* BeAl2GeN4 (I-4, no. 82): DFT (r2SCAN) ion-clamped dielectric constant 4.56, lowest optical phonon frequency at Γ 305 1/cm, highest zone-centre vibrational frequency including the LO shift 912 1/cm, average polar-mode frequency ⟨ω⟩ 611 1/cm
* lutetium scandate (P63cm, no. 185): PBE0 ion-clamped dielectric constant 3.75, lowest optical phonon frequency at Γ 64 1/cm, highest zone-centre vibrational frequency including the LO shift 718 1/cm